First-principles data

trigonal GaInSSe [P3m1, #156] (-0.75% biaxial strain parallel to (0001)) was studied in LDA, where its cell volume per atom equals 23.8 Å³/atom.